First-principles data

| crystal | symmetry | case | functional | result |
|---|---|---|---|---|
| Nb2MoRu | Fm-3m | - | DFT (LDA) | ν_H 0.313; longitudinal sound velocity v_l (polycrystalline) 6.289 km/s; speed of sound (shear waves, polycrystal) 3.283 km/s; Debye temperature derived from elastic moduli 439.0 K |
| CaPtGa6 | P4/mmm, no. 123 | (001) biaxial strain, ε = +1% | DFT-PBEsol | electronic density of states near the Fermi level (within about 0.2 eV) 0.278 states/eV per atom; strain-induced change in total energy 0.765 meV atom⁻¹; mean in-plane stress σ_∥ (positive = tensile) 0.876 GPa |
| vanadium diarsenide | I4/mmm, no. 139 | - | DFT-HSE06 | calculated electronic band gap 0.00 eV |
| Sr2UZnO6 | Fm-3m, no. 225 | - | DFT-PBEsol | frequency of the lowest Γ-point optical mode (negative values denote imaginary frequencies) -177.2 cm-1 |